DFT results

As(OEt)3 adsorbed on bare Cu(111) (coverage 0.67 per nm², reacted: split into C4H10AsO2 (on Cu) and C2H5O (on Cu), 1 As-O bond opened) was studied in rev-vdW-DF2 (remark: the same calculation in r2SCAN+rVV10 missed its lab check; other products may be lower), where its reactive adsorption energy from the gas (negative if exothermic) equals -1.32 eV.